Simulation summary

| Compound | Symmetry | Method | Result |
|---|---|---|---|
| Pd5Sn | C2/m | r2SCAN meta-GGA | imaginary part of the interband dielectric function at 3 eV 10; imaginary part of the interband dielectric function at 5 eV 5.9 |
| Na2TiCl6 | R-3 | r²SCAN+rVV10 | formation energy from the elements -2.00 eV per atom |
| LuNiF6 | C2/m | r²SCAN+U | Lu 5d orbital occupancy per atom 0.9; mean energy of the filled lutetium 5d states measured from the valence band edge -3.24 eV; Lu 4f orbital occupancy per atom 14; mean energy of the filled lutetium 4f states measured from the valence band edge -1.26 eV; Ni 3d orbital occupancy per atom 7.8; mean energy of the filled nickel 3d states measured from the valence band edge -3.47 eV |
| Y2RuGe | Amm2 | r2SCAN meta-GGA | imaginary part of the interband dielectric function at 0.5 eV 42; imaginary part of the interband dielectric function at 0.75 eV 46; imaginary part of the interband dielectric function at 1 eV 41; imaginary part of the interband dielectric function at 1.25 eV 34; imaginary part of the interband dielectric function at 1.5 eV 26; imaginary part of the interband dielectric function at 2 eV 22 |
| Ca2LaMn2O7 | Cmcm | r²SCAN+U | La 5d orbital occupancy per atom 1.1; centre of gravity of the occupied La 5d states with respect to the Fermi energy -4.46 eV; La 4f orbital occupancy per atom 0.2; centre of gravity of the occupied La 4f states with respect to the Fermi energy -3.48 eV; Mn 3d orbital occupancy per atom 4.9; centre of gravity of the occupied Mn 3d states with respect to the Fermi energy -4.84 eV |
| C7H7ClO2S | P21/c | r²SCAN with spin–orbit coupling | SOC-induced valence-band spin splitting 0.00 meV; k-linear spin-splitting coefficient of the valence band 0.00 eV Å; conduction-band spin splitting 0.00 meV; spin-splitting parameter α of the conduction band 0.00 eV Å |
| Ca3Ni2Zn4 | C2/m | r2SCAN meta-GGA | shear elastic modulus 18.3 GPa; Young's modulus 49.1 GPa; Poisson coefficient 0.34; density 4.66 g/cm3; inverse volume compressibility 50.9 GPa; elastic anisotropy index Aᵁ 1.3 |
| MgNbCo2 | Fm-3m | r2SCAN meta-GGA | volume-specific absorption cross-section σ_abs/V of a small sphere in H₂O (400–700 nm) 9.6 μm²/μm³; volume-specific absorption cross-section σ_abs/V of a small sphere in H₂O (700–1350 nm) 3.4 μm²/μm³ |
| BaNi4Bi12 | Im-3 | r²SCAN+rVV10 | Ba 5p orbital occupancy per atom 6.0; centre of gravity of the occupied Ba 5p states with respect to the Fermi energy -14.30 eV; Ni 3d orbital occupancy per atom 8.9; centre of gravity of the occupied Ni 3d states with respect to the Fermi energy -1.99 eV; Bi 6s orbital occupancy per atom 1.9; centre of gravity of the occupied Bi 6s states with respect to the Fermi energy -11.07 eV |
| Nb2Co2Ga | Immm | r2SCAN meta-GGA | formation energy from the elements -0.15 eV per atom |
| K3Sm2YSe6 | C2/m | r²SCAN+rVV10 | CBM effective mass 0.53 m_e |
| YSc5Al6 | Immm | r2SCAN meta-GGA | unscreened plasma frequency 3.13 eV; Fermi velocity v_F (rms) 4.59 ×10⁵ m/s; ρλ 25.1 ×10⁻¹⁶ Ω m²; smallest intraband plasma frequency 3.08 eV; largest principal plasma frequency 3.18 eV; product of bulk resistivity and mean free path (ρ_0λ) along the optimal axis 24.8 ×10⁻¹⁶ Ω m² |
| C9H13ClN2O2 | P-1 | HSE06 hybrid DFT | calculated E_g 2.64 eV |
| La2ScRh4As3 | P-4m2 | r2SCAN meta-GGA | mean imaginary part of the interband dielectric function from 800 to 2500 nm 25 |
| Cs4Rb3AgCl8 | C2/m | r²SCAN+rVV10 | Cs 5p orbital occupancy per atom 6.0; mean energy of the filled cesium 5p states measured from the valence band edge -7.04 eV; Rb 4p orbital occupancy per atom 6.0; mean energy of the filled rubidium 4p states measured from the valence band edge -9.18 eV; Ag 4d orbital occupancy per atom 10; mean energy of the filled silver 4d states measured from the valence band edge -1.27 eV |
| C32H32N6O2 | P-1 | r²SCAN+rVV10 | CBM effective mass 13.00 m_e |